| crystal | symmetry | theory | result |
|---|---|---|---|
| CsTiSe3 | P-1, #2 | r²SCAN+rVV10 | electrons per atom (filled shells, Cs 5p) 6.0; band centre from the valence band top (filled shells, Cs 5p) -7.99 eV; electrons per atom (filled shells, Ti 3d) 2.7; band centre from the valence band top (filled shells, Ti 3d) -2.10 eV; electrons per atom (filled shells, Se 4p) 4.6; band centre from the valence band top (filled shells, Se 4p) -2.02 eV |
| Ag2SnSiS4 | Pmn21, #31 | DFT (r2SCAN) | electron density of states mass 1.5 m_e; effective density of conduction states at 300 K 4.8e+19 per cm³; distance to the next conduction band 0.11 eV; hole mass 0.64 m_e; hole density of states mass 2.0 m_e; effective density of valence states at 300 K 7.1e+19 per cm³ |